DFT results

the gas-phase reaction Ru(CO)3(tBu-dad) → Ru(CO)3 + tBu-dad, tBu-dad: 1,4-di-tert-butyl-1,4-diazabutadiene by PBE0-D3(BJ) (remark: not checked against measurements) → BDE at 298 K 267.0 kJ mol⁻¹, ΔS of reaction at T = 298 K and p = 1 bar 227 J/(mol K)
amorphous 2:1:2 indium-gallium-zinc oxide, O atom (neighbours Ga at 1.78 Å (which has 4 O), Ga at 1.85 Å (4 O), In at 2.16 Å (6 O); 2.92 Å from the defect) at an O vacancy (charge +2; the missing O was bonded to 1 In and 2 Ga; nearest metals Ga at 2.6 Å, In at 2.7 Å, Ga at 2.8 Å, Zn at 3.3 Å and Ga at 3.3 Å) by r²SCAN (remark: not checked against measurements; a learned potential made the glass; without the cell's charged background, about 0.2 eV higher per unit of positive charge; with the core hole its sign may differ) → O 1s BE shift (initial state only) vs. mean O BE of the defect-free film 0.07 eV, initial-state O 1s core-level shift (CLS) from the same atom's binding energy in the pristine structure 0.32 eV
amorphous 2:2:1 indium-gallium-zinc oxide, O atom (bonded to 1 In, 1 Ga and 1 Zn at 1.82 to 2.11 Å), defect-free, melt-quenched sample 6 by LAK on r2SCAN geometries (remark: such values missed their lab check; a learned potential made the glass) → ¹⁷O QCC (C_Q) -3.01 MHz
HCl precursor or reactant on a fluorinated monoclinic ZrO2(-111) surface with 18.0 fluorine atoms per nm², not dissociated, surface concentration 0.75E14 cm-2 by RPA@PBEsol//r2SCAN+rVV10 (remark: not checked against measurements; the surface is metastable, as it has a lower form; a bond of the surface opens) → adsorption energy E_ads (negative = exothermic) -0.30 eV
bare TiN(100) surface, full inhibitor layer of butanoic acid (bound by nPrCOOH → C4H7O2* + ½ H2), 5.6 molecules per nm² in a 1.78 nm² surface cell by r2SCAN+rVV10 (remark: its electronic state is in doubt) → electronic work function (eWF) 3.05 eV
bare RuO2(110) surface, surface Ru atom (bonded to 5 O; 1.4 Å below the surface's top heavy atom; one of 6 alike) by r2SCAN ΔSCF on r2SCAN+rVV10 geometries (remark: its calibration, in a metal, may not carry over) → Ru 3d5/2 binding energy (referenced to the Fermi level, calibrated to one measured line) 280.58 eV
a-Al2O3 with an OH site density of 7.2 sites/nm², 1-hexene adsorbed, 1.11 nm² supercell, gas pressure 10 Pa by transition-state theory on rev-vdW-DF2//r2SCAN+rVV10 (remark: not checked against measurements; one patch of a glass that a learned potential made; the slab has a lower form) → log₁₀ of the equilibrium fractional surface coverage of the undissociated molecule at 250 °C, reactions excluded -6.9
IrCl(CO)* → Ir(CO)* + Cl* on Al/Ir-terminated IrAl(110) by harmonic transition-state theory on r2SCAN+rVV10//rev-vdW-DF2 (remark: the same calculation in rev-vdW-DF2 missed its lab check on barriers) → log10 of the rate constant of the forward reaction in s⁻¹ at 200 °C 6.3, log10 of the rate constant of the forward reaction in s⁻¹ at 300 °C 7.4, log10 of the rate constant of the forward reaction in s⁻¹ at 400 °C 8.2, log10(k_rev/s⁻¹) at 300 °C, per site at unit coverages 10.7
gaseous Ge(NMe2)2, name: bis(dimethylamido)germanium by ωB97M-V without VV10//ωB97X-D3(BJ) → μ 0.94 D
Ge (Fd-3m), interstitial Cl at the 30° Shockley partial, Burgers vector 1/6⟨112⟩, line along ⟨110⟩, glide plane (111), core structure: glide set, with its core atoms paired along the line, one defect per 16.1 Å of line by dielectric-dependent r2SCAN hybrid on r2SCAN geometries (remark: the same calculation in r2SCAN missed its lab check in Si; an electronic state is unsure) → binding energy to the dislocation (positive = attractive) for a mid-gap Fermi level, charge state -1 at the core and +1 in the bulk 2.29 eV
dissociative attachment process e + TaCl3I → I + TaCl3⁻ in the gas phase by CCSD(T)//ωB97X-D3(BJ) (remark: not checked against measurements; a ground state's spin is unsure) → 0 K thermochemical limit for the reaction 1.52 eV
amorphous TiO2 with 4.1 OH per nm², MoO2Cl2 adsorbed on a full inhibitor layer of aniline (bound by aniline + OH* → C6H6N* + H2O; 2.7 per nm²), less one molecule per cell,, 1.46 nm² cell by HSE06-D3(BJ)//r2SCAN+rVV10 (remark: not checked against measurements; one patch of a glass that a learned potential made) → molecular E_ads, negative for exothermic adsorption -1.56 eV
gaseous tetramethylethylenediamine (tmeda), C atom (bonded to 3 H and N; one of 4 alike), isolated-molecule calculation by HSE06 ΔSCF on r2SCAN+rVV10 geometries → vacuum-referenced C 1s core-level binding energy calibrated against one experimental peak 291.17 eV, ΔE_B(C 1s) relative to C bound to 4 H in CH4(g) 0.33 eV
the gas-phase dissociative ionization e⁻ + Ta(NtBu)(NMe2)2 → Ta(NMe2)2 + NtBu⁺ (rearranged) + 2 e⁻ by PBE0-D3(BJ)//ωB97X-D3(BJ) (remark: not checked against measurements) → 0 K thermochemical limit for the reaction 11.82 eV
Si2N2O (Cmc21), defect pair of a missing nitrogen atom and boron incorporated on the silicon sublattice (VN–BSi), charge 0, C1 symmetry, local vibrational mode: the 2nd highest of 2, mostly of atoms other than the defect's B, in a phonon gap by PBEsol at r2SCAN's lattice (remark: its lab check passed, but had no case like this; may lie within the host's longitudinal optical band) → ω_harm 781 cm-1
hexagonal La2O3, palladium incorporated on the lanthanum sublattice (PdLa) by r2SCAN with HSE06 band edges (remark: such peaks were too low in GaN) → emission peak energy for radiative hole capture in charge state -3 2.06 eV
InGaZnO4 (amorphous, bare surface), N atom (bonded to 2 C and Sn, and to In of the surface) of intact adsorbed Sn(NMe2)4, surface coverage 0.86 nm⁻² by r2SCAN ΔSCF on r2SCAN+rVV10 geometries (remark: not checked against measurements; one small patch, and a learned potential made the glass) → ΔE_B(N 1s) vs. gas-phase Sn[N(CH3)2]4 (N bonded to 2 C and Sn) 0.61 eV, N 1s core-level shift in the initial-state approximation, referenced to N bonded to 2 C and Sn in gaseous tetrakis(dimethylamino)tin 1.96 eV, final-state (screening) part of the N 1s shift (relative to N bonded to 2 C and Sn in gaseous Sn(NMe2)4) -1.35 eV
O interstitial solute at the 70° (10 -6 -4 1)/(8 -6 -2 -9) asymmetric GB in hcp-Ru, site 41 of 137, sorted from most to least stable with an ML potential, 0.99 solute atoms nm⁻² by r²SCAN (remark: it moved off that site as it relaxed) → shortest O–Ru interatomic distance 2.02 angstrom, Bader partial charge on the O solute -0.98 e, V_Vor of solute O 10.7 Å^3
GaN (P63mc) with S on 2.08% of the N sites (9.2×10²⁰ cm⁻³), periodic array of neutral dopants, at the undoped r2SCAN lattice, no spin-orbit coupling by r²SCAN (remark: the same calculation in HSE06 missed its lab check) → Moss–Burstein shift from rigid-band filling of the pure host to the same electron concentration 1.330 eV, optical effective mass m*_opt from rigidly filling the undoped host's conduction band with as many electrons 0.420 m_e, unscreened ħω_p (undoped host, rigid bands, same electron concentration) 1.73 eV
surface formed by adsorbing HF on bare MgO(100) at an areal density of 2.8 nm⁻², cell area 1.41 nm² by r2SCAN+rVV10 (remark: a rebuilt layer, which a real surface needn't reach) → mean net atomic charge (Bader) of added F with 2 Mg neighbors -0.91 e, mean F-Mg bond length for added F bonded to 2 Mg 1.916 angstrom
charge-compensated Ca-doped tetragonal ZrO2 (P42/nmc) with Ca on 3.12% of cation sites and vacancies on 1.56% of O sites, on a (111) polar-phase template at +3% epitaxial strain, in its own energetically favored orientation, one Zr31CaO63 quasirandom configuration by r2SCAN+rVV10 (remark: not checked against measurements; the tetragonal cell is distorted, and is tetragonal only on average) → orientationally averaged ε_∞ 4.95
O vacancy near an interface of the HfO2/SiO2/Si(001) stack, 0.1 Å into the amorphous HfO2 from interface 2, the first interface of SiO2 with HfO2, at a site bonded to 2 Hf + 1 Si by HSE (remark: one site in one model) → net magnetic moment (spin only) in charge state 0 0.00 μB, closest Si···Hf approach across the vacancy at charge state 0 2.80 angstrom
ordered Si0.5Ge0.5 (F-43m), Ge knock-on, 144-atom simulation box at 0 K, one trajectory at recoil energy 20.6 eV, 4 bonded Si neighbours, knock-on along [1 0.08 0.09] at 55° to the direction towards one of them, Si atom 4.4 Å forward along the recoil axis and 1.4 Å off it by r2SCAN molecular dynamics → kinetic energy of the primary knock-on atom at 5.9 fs 19.50 eV, kinetic energy of the primary knock-on atom at 9.05 fs 18.27 eV, kinetic energy of the primary knock-on atom at 12.31 fs 16.88 eV, kinetic energy of the primary knock-on atom at 17.45 fs 15.00 eV, kinetic energy of the primary knock-on atom at 26.65 fs 12.98 eV, kinetic energy of the primary knock-on atom at 40.46 fs 11.08 eV
wurtzite GaN with Zn on 12.5% of the cation sites and compensating vacancies on 4.17% of the N sites, stress-free, one quasi-random Ga42Zn6N46 cell by r2SCAN+rVV10 → volume/cation 23.02 Å^3, c/a ratio 1.628, mean wurtzite u value 0.3773
methylated amorphous SiO2 with 2.8 × 10¹⁴ Si-CH3/cm² and 1.4 × 10¹⁴ OH/cm² (SiOCH model), reaction [CO2]H* + RuO4 → [CO2]ORuO2(OH)* at a full inhibitor layer of HCOOH (bound by HCOOH + OH* → CHO2* + H2O; 1.4 per nm²), less one molecule per cell,, supercell area of 1.45 nm² by r2SCAN+rVV10 (remark: not checked against measurements; one patch of a glass that a learned potential made; the slab may have a lower form) → saddle-point energy relative to the isolated reactants 0.34 eV, activation barrier from the adsorbed state 0.91 eV, ΔE_r for forming the adsorbed products from the non-interacting reactants -1.98 eV
bilayer of GaSe-type In2SSe (Se-In-In-S from the bottom) on InSe in AbbA BccB stacking, registry given bottom first, anions in caps, strained to a shared lattice constant a by r2SCAN+rVV10 (remark: not checked against measurements) → vdW gap d_vdW (atomic plane to atomic plane) 3.143 angstrom, potential step (top vacuum minus bottom vacuum) -179.3 mV, in-plane rigid-layer mode frequency 12.8 cm-1, rigid-layer compressional mode frequency 23.4 cm-1, transferred electron density Δn (bottom layer → top layer) 0.47 ×10¹² cm⁻²
HCl adsorbed on the clean TiC(100) surface, coverage 0.82 per nm², reacted: split into Cl (on Ti) and H (on C), 1 Cl-H bond opened by vdW-DF2 → shortest Cl_ads–Ti_surf bond distance 2.59 angstrom
D022 TaPd3 (I4/mmm) by PBEsol + Boltzmann transport with electron-phonon scattering (remark: the same calculation in r2SCAN missed its lab check on Hall coefficients for a constant mean free path) → low-field Hall coefficient R_0 for H ∥ a at T = 295 K 3.23 ×10⁻¹⁰ m³/C, ordinary Hall coefficient R_0 in the low-field limit (T = 295 K, H ∥ c, negative for electrons) 3.18 ×10⁻¹⁰ m³/C, ordinary ⟨R_H⟩ (295 K, B → 0, orientation average) 3.21 ×10⁻¹⁰ m³/C, phonon-limited Hall mobility at 295 K from direction-averaged transport coefficients 34 cm2/V·s
bare Cu(111) surface, band of the twist of CH2 bonded to C and S (mixed with the rock of CH3 bonded to C; the higher in wavenumber of 2 such; one mode per cell) at the reacting site after the step EtSH → SEt* + H* (EtSH dissociates at a bond to H), simulation cell of 0.9 nm² by r2SCAN+rVV10 (remark: such values missed their lab check in r2SCAN+rVV10; the product may have lower forms) → harmonic vibrational wavenumber ν̃ 1242 cm-1, harmonic freq. (deuterated, H → D) 971 cm-1
Pd (Fm-3m), interstitial C, most stable site, C next to 6 Pd, C taken from diamond by PBEsol on rescaled r2SCAN geometries (remark: the same calculation in r2SCAN missed its lab check on heats of solution; run without spin, though r2SCAN would give the crystal moments) → solution energy without ZPE correction 0.36 eV
H-covered Si(111) with one adatom bound to each topmost Si, etch step (*Si)3Si(OH) + H2O(g) + H2O(g) → (*Si)2Si(OH)2 + *SiH + H2O(g) (H2O breaking the Si-Si back bond, with a second H2O as the proton's relay), in-plane cell area of 1.15 nm² by RPBE//r2SCAN+rVV10 (remark: not checked against measurements) → co-adsorption energy of the two reactant molecules (negative if bound) -0.36 eV, energy of reaction for infinitely separated reactants and products 0.54 eV, reaction energy from separated reactants to separated products at the most favorable site found 0.46 eV, energy change on forming the adsorbed products from the separated reactants 0.49 eV, desorption energy E_des of the volatile product 0.05 eV
Al-terminated θ-CuAl2(100) with a flat, clean surface, as-cut spacing of 1.09 Å from the top layer to the (Al) layer below, A = 115 Å² per surface cell by r²SCAN (remark: the bare face reconstructs in this cell) → relative change of the spacing between the first and second atomic layers on relaxation -24.2 %